- boron suboxide (space group R-3m, rhombohedral): DFT (PBEsol) electron band mass 0.33 m0
- h-boron nitride: MS2 electron band mass 0.54 m0
- PbSi5N8 (space group R-3m, rhombohedral): GFN1-xTB (tight binding) electron band mass 0.29 m0
- InAlO3 (indium aluminum oxide) (space group R3c, rhombohedral): DFT (LDA) electron band mass 0.27 m0
- Pb2HfTiO6 (space group P4mm): rSCAN (remark: doubtful) electron band mass 1.05 m0
- Al4P2AsSb (space group Pmm2, orthorhombic): PBE+D3 electron band mass 0.27 m0
- Mg2Zn3O5 (magnesium zinc oxide) (space group R3m, rhombohedral), at 8 GPa: mBJ electron band mass 0.39 m0
- Sr2TiSnO6 (space group I4/m), on the lattice of Sr2HfSnO6: DFT (LDA) electron band mass 0.51 m0
- aluminum phosphate (space group I-4, tetragonal): DFT (PBE) electron band mass 0.57 m0
- SnSi5 (space group P3m1): DFT (r2SCAN) (remark: doubtful: the gap is so narrow that the bands may be inverted) electron band mass 0.28 m0
- ZrBaO2Cl2 (space group P4mm, tetragonal): DFT (PBEsol) electron band mass 0.72 m0
- tetragonal barium titanate (space group P4mm, tetragonal): DFT (PBEsol) electron band mass 0.59 m0; vs experiment: electron mass 6.5 m_e (n-type)
- MoWS3Te (space group P3m1, trigonal): DFT (LDA) electron band mass 0.56 m0
- ZrSiO4 (space group I-4m2): DFT (r2SCAN) (remark: doubtful) electron band mass 1.14 m0
- CdZnSeTe (space group Pmm2, orthorhombic): PBE+D4 electron band mass 0.07 m0
- zirconium germanate (space group I-4m2, tetragonal): MS2 electron band mass 0.57 m0
- Na3NbS4 (space group I-43m): revTPSS electron band mass 1.14 m0
- Ag2PbO2 (space group C2/c), -3% biaxial strain in the (001) plane: DFT (PBE) electron band mass 0.52 m0
- K3Cd2Cl7 (potassium cadmium chloride) (space group I4/mmm, tetragonal): DFT (r2SCAN) electron band mass 0.46 m0
- rock-salt sodium chloride: DFT (r2SCAN) electron band mass 0.40 m0
- ZrSnCl6 (zirconium tin chloride) (space group P-31m, trigonal): rev-vdW-DF2 electron band mass 2.26 m0
- magnesium metasilicate (space group R32, rhombohedral): WC electron band mass 0.37 m0
- Cs2PbSe3 (cesium lead selenide) (space group C2/m, monoclinic): WC (remark: doubtful) electron band mass 0.27 m0
- LaYAl2O6 (lanthanum yttrium aluminum oxide) (space group I-42m, tetragonal), -4.5% uniaxial strain along [001], other dimensions held: DFT (PBEsol) electron band mass 0.60 m0